Computed values

transition-state theory on r2SCAN+rVV10 run on isolated Ag adatom on strained Cu(110) (in-plane ε_xx = ε_yy = −3%) (remark: not checked against measurements) finished: per-path rate constant for hopping in the direction with the second-lowest barrier at 25 °C = 0.0012 s⁻¹, per-path rate constant for hopping in the direction with the second-lowest barrier at 100 °C = 1.5 s⁻¹, per-path rate constant for hopping in the direction with the second-lowest barrier at 250 °C = 4900 s⁻¹, per-path rate constant for hopping in the direction with the second-lowest barrier at 400 °C = 440000 s⁻¹